DFT results

formation of OF⁻ and H from the weakly bound fragment complex HOF⁻ in the gas phase / ωB97M-V//ωB97X-D3(BJ) (remark: not checked against measurements) / energy of dissociation at 0 K 4.71 eV
otherwise hydrogen-covered silicon (001)-(2×1) surface, reaction B2H6(g) → BH3* + BH3(g) (dissociative adsorption; one BH3 stays on the Si atom) at the two atoms of one dimer (bare Si and bare Sb), 2.36 nm² supercell / HSE06-D3(BJ)//r2SCAN+rVV10 (remark: r2SCAN+rVV10 missed its lab check on barriers; no saddle was found; other bonds change too; the surface rearranged as it relaxed) / ΔE‡ (from the start of the path) 1.51 eV / energetic span of the reaction path, desorption included (largest rise from any state to a later one) 1.51 eV
scission of surface-bound Al(CH2CHCH2)(C2H5)2 into surface-bound Al(CH2CHCH2)(C2H5) and C2H5 on the Al/Co termination of CoAl(110) / harmonic transition-state theory on optB88-vdW//rev-vdW-DF2 (remark: the same calculation in rev-vdW-DF2 missed its lab check on barriers; a bond is so stretched that an adsorbate may be little more than its pieces; close to its periodic image, so may depend on the cell's size; the barrier may be far too high, as the path may not begin at the reactant's lowest pose; the path may not begin at the reactant's pose) / log₁₀ of the forward rate constant kf (s⁻¹) at 200 °C 6.5 / log₁₀ of the forward rate constant kf (s⁻¹) at 300 °C 7.3 / log₁₀ of the forward rate constant kf (s⁻¹) at 400 °C 7.8
amorphous Al2O3 with 7.2 OH per nm², MoO2Cl2 adsorbed on a full inhibitor layer of ethanethiol (bound by EtSH + OH* → C2H5S* + H2O; 4.5 per nm²), 1.11 nm² cell / transition-state theory on optB88-vdW//r2SCAN+rVV10 (remark: not checked against measurements; one patch of a glass that a learned potential made; the slab has a lower form; with estimated vibrations) / Arrhenius E_des for intact molecular desorption at 400 °C 0.92 eV / 250 °C rate constant for desorption as the intact molecule, as log10(k/s⁻¹) 9.9 / 400 °C rate constant for desorption as the intact molecule, as log10(k/s⁻¹) 11.9 / 550 °C rate constant for desorption as the intact molecule, as log10(k/s⁻¹) 13.2
amorphous In-Ga-Zn oxide (In:Ga:Zn = 1:2:1), O atom (bonded to 2 Ga and 1 Zn; 3.75 Å from the defect) at interstitial H (charge +1; as a hydroxyl; nearest metals Ga at 2.4 Å, Ga at 2.4 Å, Ga at 2.7 Å, Ga at 2.8 Å and Ga at 3.2 Å) / r2SCAN meta-GGA (remark: such values missed their lab check; a learned potential made the glass; includes a lasting rearrangement of the glass) / nuclear quadrupole coupling constant C_Q of ¹⁷O 2.86 MHz / EFG asymmetry parameter η 0.25
SnF4(001), reaction Sn* + 4 F* + CH4(g) → Sn vacancy + SnF3(CH3)(g) + HF(g) at a top Sn atom (originally bonded to 6 F), 1.65 nm² cell / RPBE//r2SCAN+rVV10 (remark: r2SCAN+rVV10 missed its lab check on which materials etch) / overall reaction energy, normalised to the number of atoms removed 1.73 eV
adsorbate-free Ru(0001), S atom (bonded to 2 H, and to 2 Ru of the surface) of intact adsorbed H2S, coverage 0.99 × 10¹⁴ cm⁻² / RPBE ΔSCF on r2SCAN+rVV10 geometries (remark: not checked against measurements; at best metastable, as a reacted form is lower) / S 2p3/2 chemical shift from sulfur bonded to 2 H in the free H2S molecule, vacuum-referenced by adding the adsorbate-free surface's work function -1.17 eV
antipolar o-Hf0.5Zr0.5O2 (Pbca) with 6.25% Y cation substitution compensated by 1.56% vacancies on the O sublattice, epitaxially strained to the (001) plane of the polar phase at +2% biaxial strain, in its own lowest-energy orientation, single Hf15Zr15Y2O63 SQS / r2SCAN+rVV10 / average volume per cation 34.27 Å3 / half the trace of the in-plane stress tensor (tensile positive) 6.7 GPa
gas-phase reaction SiI3OCH(CH2N(CH3)2)(CH3) → SiI2OCH(CH2N(CH3)2)(CH3) + I / optB88-vdW//PBE0-D3(BJ) / enthalpy of reaction at 298 K 232.1 kJ/mol
bare C54-phase TiSi2(001), surface Ti atom (bonded to 8 Si, and to N of the adsorbate; level with the adsorbate-free surface's top heavy atom) beside intact adsorbed NH3, coverage 0.64 × 10¹⁴ cm⁻² / r2SCAN on r2SCAN+rVV10 geometries (remark: the thin slab distorts; the surface is metastable, as it has a lower form) / ground-state QTAIM charge of Ti 1.33 e / final-state Bader charge of Ti, including the core-hole charge 0.93 e
acid attack by aqueous H3O⁺ that hydrolyzes the Si-N bond of the Si oxynitride model cluster Si(OSiH3)2(NH2)-NHSiH3, associative attack at 1 molar etchant, with 3 more water molecules included explicitly / ωB97M-V/C-PCM//B3LYP-D4 (remark: this method missed its lab check) / ΔG_TS4 relative to the sum of the isolated reactants (Si-N scission, T = 25 °C) -16.2 kJ/mol / Gibbs free energy of the product complex relative to the separated reactants at 25 °C -52.8 kJ/mol
cubic GaAs, point defect Ni_i, neutral, defect concentration 1 × 10²⁰ cm⁻³ / PBEsol (partly with r2SCAN force constants) + T-matrix and Boltzmann transport (remark: the same calculation in r2SCAN missed its lab check; rough, as an atom is too loosely held to be harmonic) / average rate of phonon scattering by defects at 0.5 THz 0.027 ns⁻¹ / average rate of phonon scattering by defects at 1 THz 0.85 ns⁻¹ / average rate of phonon scattering by defects at 1.5 THz 41 ns⁻¹ / average rate of phonon scattering by defects at 2 THz 68 ns⁻¹ / average rate of phonon scattering by defects at 3 THz 67 ns⁻¹ / average rate of phonon scattering by defects at 4 THz 9.2 ns⁻¹
gas-phase dissociative electron attachment e⁻ + HfMe(OMe) → HfMe + OCH3⁻ / CCSD(T)//ωB97X-D3(BJ) (remark: not checked against measurements) / 0 K thermochemical threshold energy 3.75 eV
bare InP(110), C atom (in C3H9Si; bonded to 3 H and Si; one of 3 alike) of the adsorbed product of the step SiMe3(NMe2) → SiMe3* + NMe2*, coverage 0.68 per nm² / PBEsol ΔSCF on r2SCAN+rVV10 geometries (remark: not checked against measurements; the product may have lower forms) / C 1s core-level shift relative to C bonded to 3 H and one Si in gas-phase SiMe3(NMe2) -0.90 eV
wurtzite ZnO, V_Zn–H_i, charge -1, Cs symmetry, local vibrational mode: the highest of 5 found about its light atoms, mainly a stretch of O-H / PBEsol at r2SCAN's lattice (remark: further local modes may be missing) / wave number within the harmonic approximation 3332 cm⁻¹
Ta2O5 glass, reaction Ta-O + NH3 → Ta-NH2 + H-O of one molecule with one Ta-O bond, local geometry of one site selected for a low transition state: Ta–O 2.04 Å, Ta–O–Ta 159°, 6 O nearest neighbours at the attacked Ta, 2 Ta at the leaving O / r2SCAN+rVV10 (remark: this method missed its lab check on reaction energies; a learned potential made the glass; other bonds change too; the search is unsure in glasses with a metal; the attacked bond doesn't fully break; includes a lasting rearrangement of the glass) / reaction energy relative to the gas-phase molecule and the pristine glass (negative = exothermic) -0.25 eV
second transition state in the aqueous cleavage of the Zr-N bond of ZrF3-NHZr(OH)3 (a cluster model of the oxidised surface of a nitride of Zr) by F⁻, 3 further explicit waters, etchant at 1 mol/L, a path on which the metal first binds the new group; at this point: Zr-N breaks / B3LYP-D4/C-PCM / Zr–N_LG distance (LG: leaving group) 3.513 angstrom / magnitude of the imaginary wavenumber 108 cm⁻¹
wurtzite AlN with Mg on 25% of the cation sites and W on 8.33% of the cation sites, stress-free, one quasi-random Al32Mg12W4N48 cell / r2SCAN meta-GGA (remark: the same calculation in r2SCAN+rVV10 missed its lab check) / in-plane optical dielectric constant (perpendicular to c) 4.94 / ε∞ (E ∥ c) 5.17
bare W(110), surface W atom (bonded to 10 W, and to F of the adsorbate; level with the adsorbate-free surface's top heavy atom; one of 5 alike) beside reacted SF6 (split into FS (on W) and 5 × F (on W)), coverage 0.88 per nm² / RPBE ΔSCF on r2SCAN+rVV10 geometries (remark: its lab check passed, but had no case like this; other products may be lower) / W 4f7/2 core-level binding energy relative to EF (calibrated against one experimental peak) 31.34 eV / W 4f7/2 binding energy shift relative to the substrate peak -0.05 eV
SiO2 glass, one Ne atom / r2SCAN+rVV10 (remark: a learned potential made the glass) / median permeation activation energy EP (5 cells, maximum along the most favorable pathway through the glass, measured from the free gas) 0.24 eV / zero-point-corrected permeation barrier (maximum along the most favorable pathway through the glass, referenced to the isolated gas-phase species, median of 5 simulation cells) 0.27 eV / median migration energy Em of 5 model cells (deepest site to the peak of the lowest-barrier path across the glass) 0.40 eV / diffusion activation barrier ED with zero-point vibrational energy (deepest well to the highest point on the easiest path through the amorphous matrix, median for 5 cells) 0.42 eV
alpha-Ga2O3 (space group #167), point defect Mg_Ga / r2SCAN with HSE06 band edges + a polaron self-interaction correction (remark: a charge may not be stable; such peaks were too low in GaN; this method missed its lab check on levels) / photoluminescence peak energy for radiative recombination of a conduction-band electron with the defect in charge state 0 2.43 eV
cristobalite-like GeSe2 (space group #122), point defect C_i / r2SCAN+rVV10 (remark: the spin is unsure; a lower state may be missing) / no. of unpaired electrons for defect charge +2 0.0 / no. of unpaired electrons for defect charge +1 1 / no. of unpaired electrons for defect charge 0 0.0 / no. of unpaired electrons for defect charge -1 1 / no. of unpaired electrons for defect charge -2 0.0 / on-site magnetic moment of C in the +1 charge state, integrated over the PAW sphere 0.01 μ_B
tetragonal (P42/nmc) HfO2 co-doped with 12.5 at.% Sc and 12.5 at.% Ta (cation basis), zero external stress, random alloy modelled by one Hf24Sc4Ta4O64 SQS / HSE06 hybrid DFT (remark: not checked against measurements; the tetragonal cell is distorted, and is tetragonal only on average) / theoretical electronic band gap (counting any defect levels) 5.5 eV
GaN with dual cation substitution by Zn (4.17%) and Nb (2.08%) in the layered-hexagonal (h-BN-type) phase, layers held planar, zero external stress, random alloy modelled by one Ga45Zn2NbN48 SQS / r2SCAN meta-GGA (remark: not checked against measurements) / relative energy (wurtzite phase = 0) 447.6 meV per formula unit
OH-terminated amorphous HfO2 (6.7 OH nm⁻²), reaction Hf(NMe2)4 → HfC8H24N4(H)* (in which the surface's O-H bond parts, with what it took from the surface in brackets; Hf(NMe2)4 = tetrakis(dimethylamido)hafnium) at a full inhibitor layer of benzenethiol (bound by PhSH + OH* → C6H5S* + H2O; 4.2 per nm²), surface cell area 1.19 nm² / optB88-vdW//r2SCAN+rVV10 (remark: not checked against measurements; an unconfirmed saddle; one patch of a glass that a learned potential made; other bonds change too) / apparent barrier (transition state vs. separated reactants) 1.48 eV / ETS − EIS, with the adsorbed state as initial state (IS) 2.48 eV / increase in TS energy caused by the inhibitor, relative to the uninhibited surface, each at its best site 3.75 eV
the reaction Al(CH3CH(CH2)CH3)2* + RhCl3* → Al(CH3CH(CH2)CH3)2Cl* + RhCl2* on Al/Rh-terminated RhAl(110) / rev-vdW-DF2 (remark: this method missed its lab check) / activation energy relative to the separately adsorbed reactants 0.67 eV
TiAl3 (space group I4/mmm), O trapped at a vacancy of Ti, O next to 3 Al and 1 Ti, including the vacancy's formation, O taken from O2 gas, removed Ti referred to the pure element / r2SCAN meta-GGA (remark: not checked against measurements) / solution energy without ZPE correction -0.59 eV / solution energy E_sol including zero-point energy -0.57 eV
reaction MoHCp(CO)3(g) → Mo(s) + 5/2 C2H2(g) + 3 CO(g) + 1/2 H2(g) / rev-vdW-DF2 (remark: this method missed its lab check, putting depositions too far uphill) / reaction energy without zero-point or thermal corrections 8.14 eV / free energy change of the reaction at 200 °C, 1 bar of each gas 4.09 eV / free energy change of the reaction at 300 °C, 1 bar of each gas 3.32 eV / free energy change of the reaction at 400 °C, 1 bar of each gas 2.57 eV
methylated silica glass (SiCOH) with three Si atoms per methyl group (simulation cell Si30C10O55H30), reaction Si-O + H2 → Si-H + H-O of one molecule with one Si-O bond, for one representative 1.61 Å Si–O bond, attacked Si coordinated by 4 O, leaving O by 2 Si, Si–O–Si angle 132° / r2SCAN on r2SCAN+rVV10 geometries (remark: the same calculation in r2SCAN+rVV10 missed its lab check on reaction energies; the glass is a bond-switching model) / reaction energy relative to the gas-phase molecule and the pristine glass (negative = exothermic) 1.67 eV
bare Cu(111), reaction HfCp(NMe2)3 → Hf(C5H5)(NMe2)2* + NMe2* (HfCp(NMe2)3 = (cyclopentadienyl)tris(dimethylamido)hafnium) at a full inhibitor layer of ethanol (bound by EtOH → C2H5O* + ½ H2; 4.7 per nm²), less one molecule per cell,, 1.48 nm² cell / optB88-vdW//r2SCAN+rVV10 (remark: not checked against measurements; a product has no bond to the surface, and might desorb; includes a rearrangement of the surface; the inhibitors move aside, over an unknown barrier) / reaction energy from the separated reactants to the adsorbed products -1.13 eV
amorphous indium gallium zinc oxide with an atomic ratio of In:Ga:Zn = 2:1:3, Zn atom (neighbours O at 1.89, 1.96 and 1.99 Å; nearest metal In at 2.78 Å; 1.56 Å from the defect) at an O vacancy (charge +1; the missing O was bonded to 1 In and 2 Zn; nearest metals Zn at 1.6 Å, In at 2.0 Å, Zn at 2.5 Å, Zn at 3.3 Å and Zn at 3.4 Å) / r2SCAN meta-GGA (remark: a learned potential made the glass; the structure isn't a minimum in HSE06; it may ionize in a larger cell; this form is never the stable one in HSE06) / Ns↑ − Ns↓ in the atom's PAW sphere 0.014 electrons / p spin population ρp inside the atom's PAW sphere 0.023 electrons / d contribution to the atomic spin moment inside the PAW sphere 0.018 electrons
gas-phase reaction LaFCl2 → LaCl2 + F / PBE0-D3(BJ) (remark: not checked against measurements) / bond dissociation enthalpy (BDE) at 298 K 649.5 kJ/mol / ΔS_rxn at 298 K and 1 bar 120 J/(mol K)